Computed values

Nb1 Ni1 Ru1 Si2 in I-4m2, No. 119, at the lattice parameters of ZrRuNiSi2 by DFT-PBE -> c-axis resistivity scaling figure of merit (ρ_0λ) 8.630 10⁻¹⁶ Ω m²
fluorite-type lead fluoride by GW (G₀W₀@PBE) -> calculated lowest direct band-gap energy E_dir 6.520 eV; vs experimental value: band gap 5.0 eV (cubic)
Lu1 O3 Y1 in R32, No. 155 by SevenNet-0 (machine-learned potential) -> single-crystal elastic constant C44 68.66 GPa, Hill-averaged Poisson ratio 0.311, longitudinal sound velocity v_l (polycrystalline) 5.668 km s⁻¹, transverse acoustic velocity v_T in polycrystalline form 2.967 km s⁻¹, Debye temperature derived from elastic moduli 407.1 K
Co2Cu in P-3m1, +1% biaxial strain in the (0001) plane by DFT-PBEsol -> DOS near E_F (about ±0.2 eV) 0.752 states/eV per atom, mean carrier speed at the Fermi energy 3.689 10⁵ m/s, electron spin polarization in an energy window around E_F -55.88 %, maximum atom-resolved spin moment 1.589 μ_B, mean in-plane stress σ_∥ (positive = tensile) 4.306 GPa